bare InP(110), surface P atom (bonded to In, and to F and Cl of the adsorbate; 1.8 Å above the adsorbate-free surface's top heavy atom) beside reacted ClF3 (split into Cl (on In and P), 2 × F (on In) and F (on P)), coverage 0.68 per nm²; PBEsol ΔSCF on r2SCAN+rVV10 geometries (remark: its lab check passed, but had no case like this; other products may be lower; less sure, as electrons probably drifted into a level that the hole pulls down); core-level P 2p3/2 binding energy (from the vacuum level of the adsorbate-free surface, calibrated to one measured line) 136.50 eV; core-level P 2p3/2 binding-energy shift (relative to the substrate's own line) 2.99 eV
tetragonal (P42/nmc) HfO<sub>2</sub> with La on 12.5% of the cation sites and compensating vacancies on 3.12% of the O sites, the dopants filling adjacent cation planes in turn normal to the polar phase's a axis, fully relaxed Hf<sub>28</sub>La<sub>4</sub>O<sub>62</sub> supercell; DFT (LDA) (remark: not checked against measurements; the tetragonal cell is distorted, and is tetragonal only on average); mean optical permittivity 5.12
bare (010) surface of NiSi (space group Pnma, b < a and b < c), surface Ni atom (bonded to 4 Si, and to C and Ni of the adsorbate; 0.3 Å above the adsorbate-free surface's top heavy atom) beside intact adsorbed Ni(CO)4, surface coverage 0.89 nm⁻²; r2SCAN+rVV10 (remark: the thin slab distorts; the surface is metastable, as it has a lower form; partly dissociated, with a bond stretched by over 18%; at best metastable, as a reacted form is lower); shortest bond length Ni-Si 2.29 Å; longest bond length Ni-Si 2.40 Å; bond length Ni-C (to the adsorbate) 1.82 Å; bond length Ni-Ni (to the adsorbate) 2.44 Å
the reaction SiBrI3* → SiI3* + Br* on Si-terminated hexagonal MoSi2(10-11); optB88-vdW//rev-vdW-DF2 (remark: not checked against measurements; the surface itself rearranges; an adsorbate has partly split); reaction energy (each species adsorbed separately) -1.39 eV
InGaZnO4 (space group P2/m), Ga on Zn's site next to a vacancy of Zn, with its cations ordered, net spin 1 μB at charge 0 and 0 μB at charge -1; r2SCAN + one-dimensional multiphonon theory with HSE06 coupling (remark: one charge is never the lowest (negative U); from an extrapolated curve; near or past the s-wave limit, so it only shows fast capture; such values missed their lab check badly, and real capture can be far faster); direct multiphonon capture cross-section at 300 K (hole capture at charge -1) 7.3e-15 cm²
4H-SiC, complex of B incorporated on the C sublattice and Mg incorporated on the Si sublattice, on h-site C and h-site Si, spin moment 0 μB for charge +3 and 1 μB for charge +2, metastable state at charge +2; hybrid DFT (HSE06) (remark: it has rearranged away from the named sites; the same atoms are lower as another defect; one charge is never the lowest (negative U); such values missed their lab check); relaxation energy (charge +3, from the geometry of charge +2) 0.51 eV; Huang Rhys factor (charge +3, from the geometry of charge +2) 9.9; effective phonon energy (charge +3, along the +3/+2 configuration coordinate) 46 meV; relaxation energy (charge +2, from the geometry of charge +3) 0.48 eV; Huang Rhys factor (charge +2, from the geometry of charge +3) 9.4; effective phonon energy (charge +2, along the +3/+2 configuration coordinate) 46 meV
elementary step SiClOCH(CH<sub>3</sub>)<sub>2</sub>* → CH<sub>3</sub>CH(CH<sub>3</sub>)O* + SiCl* over Si/Ti-terminated C54-TiSi<sub>2</sub>(131) with lattice axes ordered a < b < c; rev-vdW-DF2 (remark: not checked against measurements); reaction energy (each species adsorbed separately) 0.03 eV
SiO<sub>2</sub>(101) (α-cristobalite, 4.9 single silanols/nm²), band of the Si-O stretch of OH bonded to Hf and Si (one mode per cell) at the reacting site after the step O-HfCl3* + tBuOH → O-HfCl2(OtBu)* + HCl (earlier: HfCl4 binds at O-H and loses Cl as HCl), cell area 1.6 nm²; rev-vdW-DF2 (remark: the product may have lower forms); mean length of the stretching bonds 1.683 Å